Compound	Space group	Functional	Result
Ga1 Mn1 Nb1	Imma, orthorhombic	r2SCAN	fractional change in magnetic moment per fractional change in volume 1.12; modulus of hydrostatic compression 142 GPa
B3 Co1 Ir6	P2_1/m, monoclinic	r2SCAN	density of states at the Fermi level 0.42 per eV per atom
SrCuZrS3	Cmcm	r2SCAN	⟨q_Bader⟩(Sr) 1.52 e; ⟨q_Bader⟩(Cu) 0.41 e; ⟨q_Bader⟩(Zr) 1.91 e; ⟨q_Bader⟩(S) -1.28 e
Mo1 Nb6 Ru1	Pm-3, cubic	r2SCAN	EFG V_zz (Nb) 12.8 ×10²¹ V/m²; η_Q(Nb) 0.08; size of the Nb NMR quadrupolar coupling C_Q 99.0 MHz; highest-frequency Nb NQR line 16.5 MHz; EFG V_zz (Mo) 0.00 ×10²¹ V/m²; EFG V_zz (Ru) 0.00 ×10²¹ V/m²